DFT results

* Ga$_2$Te$_2$S (Imm2), p-type carriers: r2SCAN with spin–orbit coupling Seebeck coefficient at 600 K (doping 1e+18 per cm³) 604 μV/K, Seebeck coefficient at 600 K (doping 1e+19 per cm³) 408 μV/K, Seebeck coefficient at 600 K (doping 1e+20 per cm³) 234 μV/K, Seebeck coefficient at 600 K (doping 1e+21 per cm³) 110 μV/K
* Dion–Jacobson RbSr$_2$Nb$_3$O$_{10}$, p-type carriers: r2SCAN with spin–orbit coupling Seebeck coefficient at 600 K (doping 1e+18 per cm³) 806 μV/K, Seebeck coefficient at 600 K (doping 1e+19 per cm³) 608 μV/K, Seebeck coefficient at 600 K (doping 1e+20 per cm³) 409 μV/K, Seebeck coefficient at 600 K (doping 1e+21 per cm³) 210 μV/K